When a Mg2 N2 Sr1(11-20) slab (P-3m1) (3.6 Å thick layer) is calculated with rSCAN, the E_vac − E_CBM is 2.6 eV.